Simulation summary

LaCu2In2 (C2/m) by r2SCAN+rVV10 => calculated band gap E_g 0.0 eV
wurtzite-stannite Cu2CdSiS4, temperature: 300, mass of: Cd, mass: 200.6 by Boltzmann equation in r2SCAN, with Cd's mass set to 200.6 => r2SCAN Boltzmann-transport lattice thermal conductivity κ_lat at 300 K, averaged over x, y and z, with the mass of one element artificially changed 3.21 W/m·K, phonon thermal conductivity κ_ph in the highest-κ direction at 300 K, from the Boltzmann equation with r2SCAN and a modified mass for one element 3.65 W/m·K, smallest principal component of the lattice thermal conductivity tensor at 300 K from the Boltzmann transport equation with r²SCAN and a modified mass for one element 2.62 W/m·K, lattice thermal conductivity anisotropy κ_max/κ_min at 300 K with one element's mass changed (BTE, r2SCAN) 1.39, κ_lat (avg., isotopically pure, 300 K, r2SCAN-BTE, mass of one element modified) 3.26 W/m·K, average frequency-normalised phonon broadening at 300 K from Boltzmann transport in r2SCAN with a modified mass for one element 3.26 %
Na4 O5 W1 (#2) by r2SCAN meta-GGA => ΔH_f -2.2 eV per atom
Ca9In3O2 (P-3m1) by r2SCAN meta-GGA (remark: the magnetic order is undecided) => magnetic moment per atom 0.0 Bohr magnetons per atom
La3BiS6 (P21/m) by r2SCAN meta-GGA => crystallographic density D_x 5.46 g/cm³, formation energy with respect to competing phases 14 meV per atom, cohesive energy per atom 5.16 eV per atom
C1 Mg1 N2 (#166) by Boltzmann equation in the hybrid HSE06 => off-diagonal share of the lattice thermal conductivity at 300 K in an HSE06 BTE calculation 1.19 %, κ_L,max/κ_L,min at 300 K (HSE06, BTE) 1.31, HSE06-BTE phonon thermal conductivity at 300 K, minimised over all directions 19.80 W/m·K, HSE06 mean relative line width of the phonon modes at 300 K from the Peierls-Boltzmann equation 1.18 %, average lattice thermal conductivity at 300 K (HSE06) 21.8 W/m·K
O1 Sc6 Sn2 (#164) by r2SCAN meta-GGA (remark: the magnetic order is undecided) => magnetic moment per atom 0.5 Bohr magnetons per atom
As1 Cd2 P3 Sn2 (#5), temperature: 300 by DFT (PBEsol) => PBEsol phonon thermal conductivity in the c direction at 300 K from the Boltzmann transport equation 12.49 W/m·K